Compound & Symmetry & Functional & Magnetization M [μB per atom] \\
\hline
MnCl2 & P-3m1 & r2SCAN+rVV10 & 0.0 \\